Computed values

compound & case & theory & remark & Si 2p3/2 binding energy (referenced to the vacuum level of the adsorbate-free surface, calibrated to one measured line) [eV] & Si 2p3/2 binding energy shift relative to the substrate peak [eV] & Si 2p3/2 BE shift from the substrate line (initial-state part only) [eV] & core-hole screening contribution to the Si 2p3/2 BE shift relative to the substrate signal [eV] \\
\hline
clean Si(111) 2×2, adatom/rest-atom reconstructed & surface Si atom (bonded to 3 Si, and to C of the adsorbate; 1.1 Å below the adsorbate-free surface's top heavy atom; one of 2 alike) beside reacted InMe3 (split into CH3In (on Si) and 2 × CH3 (on Si)), 0.65 nm⁻² coverage & r2SCAN ΔSCF on r2SCAN+rVV10 geometries & its lab check passed, but had no case like this; the real surface's full reconstruction is left out; other products may be lower & 104.14 & 0.06 & -0.15 & 0.21 \\